First-principles data

Crystal	Symmetry	Method	Result
Gd₃CoAl₃Si₂	P-62m	r²SCAN	formation energy -0.67 eV/atom
ordered Hf₀.₂Zr₀.₈Co	P4/mmm	r²SCAN	magnetic moment 0.49 μB/atom
VCoRhZn	P4mm	r²SCAN	absorption of a small sphere in water (400 to 700 nm) 8.5 μm²/μm³; absorption of a small sphere in water (700 to 1350 nm) 3.5 μm²/μm³
La3Pt3Bi4	I-43d	r2SCAN+rVV10	electrons per atom (filled shells, Bi 6s) 1.7; band centre from the Fermi level (filled shells, Bi 6s) -10.92 eV; electrons per atom (filled shells, Bi 6p) 3.4; band centre from the Fermi level (filled shells, Bi 6p) -2.56 eV
Zr₄Fe₅Al	P4/mmm	r²SCAN	absorption of a small sphere in water (400 to 700 nm) 12 μm²/μm³; absorption of a small sphere in water (700 to 1350 nm) 4.2 μm²/μm³
ordered Hf₀.₅Zr₀.₅O₂	I4₁/a	r²SCAN	elastic constant (C16) 2.2 GPa
RbNiVS₃	P2₁/m	HSE06	calculated least direct gap 1.25 eV
Ir₃Sn₇	Im-3m	r²SCAN	interband ε2 (3 eV) 28; interband ε2 (5 eV) 16